DFT results

Q: What does r²SCAN+rVV10 give for the etch step (*Ge)2(*GeF)GeF + H2O(g) → (*Ge)2(*GeF)Ge(OH) + HF(g) (H2O replacing F) on Ge(100)-(2×1), with one F on each dimer atom (1.28 nm² cell)?
A: The change in surface-normal dipole per cell at the TS vs. the pre-reaction surface (outward positive) is 0.40 e Å, the Hirshfeld (stockholder) charge of the reacting germanium atom in the activated complex is 0.22 e, the Hirshfeld (stockholder) charge of the reacting fluorine atom in the activated complex is -0.29 e, the Hirshfeld (stockholder) charge of the reacting oxygen atom in the activated complex is -0.15 e, the Hirshfeld (stockholder) charge of the reacting hydrogen atom in the activated complex is 0.14 e and the Δμ per cell along the outward normal (final minus initial surface, any gaseous product removed) is 0.26 e Å.

Q: What does r²SCAN+rVV10 give for the etch step (*Si)2SnCl2 + HCl(g) → (*Si)SnCl3 + *SiH (HCl breaking the Sn-Si back bond; once the site has reacted with 1 Cl2; Sn in place of the reacting Si atom) on (100) silicon with a 2×1 dimer reconstruction and every dimer atom singly Cl-terminated (in-plane cell area of 1.18 nm²) (remark: includes the strain of a crowded layer)?
A: The shift in the cell's outward dipole moment in the adsorbed-product state, referenced to the surface before the step is -0.24 e Å.

Q: What does r²SCAN+rVV10 give for the etch step (*GeH)(*Si)2SiH + H(g) → (*GeH)(*Si)SiH2 + *Si• (H• breaking the Si-Si back bond) on Si0.5Ge0.5(100)-(2×1), with one H on each dimer atom (at a site with one Si that starts bonded to H at 1.49, Si at 2.35, Si at 2.36 and Ge at 2.46 Å, whose 2.36 Å bond breaks, 1.22 nm² cell) (remark: one random arrangement of the alloy)?
A: The shift in the cell's outward dipole moment in the adsorbed-product state, referenced to the surface before the step is -0.03 e Å.

Q: What does r²SCAN+rVV10 give for the reaction O-GaEt(OH)* + H2O → O-Ga(OH)2* + C2H6 (co-reactant's ligand exchange; following O-H* + GaEt3 → O-GaEt2* + C2H6 and then O-GaEt2* + H2O → O-GaEt(OH)* + C2H6; the grafted Ga is bonded to one O and one OH of the surface) on α-cristobalite SiO₂(101) slab with 4.9 single Si–OH groups per square nanometer of surface (simulation cell of area 1.63 nm²)?
A: The reaction-induced change in the cell's outward surface dipole, with any gaseous byproduct removed, relative to the surface before the step is -0.61 e Å.